MoCl2* → MoCl* + Cl* on Mo(111); rev-vdW-DF2 (remark: this method puts whole depositions too far uphill); reaction energy (each species adsorbed separately): -0.03 eV
amorphous SiO2 surface bearing 4.1 OH groups per nm², reaction [C2F3O2]* + Ru(tmm)(CO)3 → [C2F3O2]Ru(tmm)(CO)2* + CO (Ru(tmm)(CO)3 = tricarbonyl(trimethylenemethane)ruthenium) at a full inhibitor layer of CF3COOH (bound by CF3COOH + OH* → C2O2F3* + H2O; 3.4 per nm²), less one molecule per cell,, 1.45 nm² cell; r²SCAN+rVV10 (remark: not checked against measurements; one patch of a glass that a learned potential made; the slab has a lower form); reaction energy (from the separated reactants to the adsorbed products): 1.07 eV; reaction energy (from the separated reactants to the separated products): 1.25 eV
CCC(C)O* → CCCC* + O* on Ru(10-11); rev-vdW-DF2 (remark: not checked against measurements); reaction energy (each species adsorbed separately): -0.50 eV
reaction NH* + O* → OH* + N* on Mo/N-terminated β-Mo2N(001); optB88-vdW//rev-vdW-DF2 (remark: not checked against measurements); reaction energy (each species adsorbed separately): 0.32 eV
model native oxide of Mo: a-MoO3, 4.1 OH nm⁻², reaction O-H* + HfCp(OMe)3 → O-Hf(C5H5)(OMe)2* + MeOH (HfCp(OMe)3 = (cyclopentadienyl)trimethoxohafnium), 1.46 nm² cell; rev-vdW-DF2//r²SCAN+rVV10 (remark: not checked against measurements; one patch of a glass that a learned potential made); reaction energy (from the separated reactants to the separated products): -0.88 eV; reaction energy (from the separated reactants to the separated products, with the surface annealed): -1.09 eV
surface step CH2CHCH(CH2)O* + O* → CH2CH(O)CHCH* + OH* on the (111) face of iridium; optB88-vdW//rev-vdW-DF2 (remark: not checked against measurements); reaction energy (each species adsorbed separately): 0.43 eV
W(110) with 5.3 Cl per nm² on its terrace, etch step *WOCl2 + *Cl → WOCl3(g) (the W is an adatom, and takes Cl from the terrace), 1.13 nm² cell; rev-vdW-DF2//r²SCAN+rVV10 (remark: not checked against measurements); reaction energy (to the adsorbed products, before desorption): 0.32 eV; reaction energy (to the adsorbed product in its lowest form found): -0.01 eV